According to B3LYP-D4/C-PCM, the second intermediate in the aqueous cleavage of the Si-O bond of Si(C(CH3)3)(OH)2-OSiH3 (a cluster model of a low-k film or a silane's monolayer) by H3PO4 (3 further explicit waters, etchant at 1 mol/L, associative path; at this point: adduct) has a Si-O distance (bond to the leaving group) of 1.864 Å.

At the B3LYP-D4/C-PCM level, the second intermediate in the aqueous cleavage of the Si-O bond of SiF3-OAl(OH)2(H2O) (a cluster model of a silicate of Al) by water (3 further explicit waters, in pure water, associative path; at this point: adduct) shows a Si-O distance (bond to the leaving group) of 1.796 Å.

At the B3LYP-D4/C-PCM level, the second intermediate in the aqueous cleavage of the Si-O bond of Si(NH2)3-OSiH3 (a cluster model of silicon oxynitride) by H2F3⁻ (3 further explicit waters, etchant at 1 mol/L, associative path; at this point: adduct) shows a Si-O distance (bond to the leaving group) of 1.656 Å, a Si-F distance (new bond) of 1.708 Å and an angle between the new bond and the bond to the leaving group of 93 degrees.

According to B3LYP-D4/C-PCM, the first transition state in the aqueous cleavage of the Si-O bond of Si(NH2)(OH)2-OSiH3 (a cluster model of silicon oxynitride) by H2PO4⁻ (3 further explicit waters, etchant at 1 mol/L, associative path; at this point: Si-O forms and H transfer) has a Si-O distance (bond to the leaving group) of 1.619 Å, a magnitude of the imaginary frequency of 381 cm-1, a Si-O distance (forming bond) of 2.670 Å and an angle between the forming bond and the bond to the leaving group of 77 degrees.